DFT results

formula & space group & case & theory & remark & A$_{iso}$(¹⁷⁷Hf) [MHz] & ¹⁷⁷Hf anisotropic hyperfine parameter b (A∥ = a + 2b) [MHz] \\
\hline
monoclinic HfO$_{2}$ & P2$_{1}$/c & defect pair of a niobium-for-hafnium substitution and a magnesium-for-hafnium substitution, charge 0, spin 1/2, about C1 symmetry, nucleus: Hf with 7 O at 2.03 to 2.23 Å, 2.17 Å from the atom with the most spin & r2SCAN on HSE06 geometries & this charge is never the stable one; the isotropic part lacks core polarization & -19.0 & -0.76 \\
ZrHfO$_{4}$ & Pc & defect pair of a titanium-for-hafnium substitution and an aluminum-for-hafnium substitution, polar orthorhombic phase, Hf and Zr in alternate (001) planes, charge -2, spin 1/2, about C1 symmetry, nucleus: Hf with 7 O at 2.01 to 2.32 Å, 3.77 Å from the atom with the most spin & r2SCAN on HSE06 geometries & hardly checked against measurements for such a metal; the isotropic part lacks core polarization & 1.53 & 0.23 \\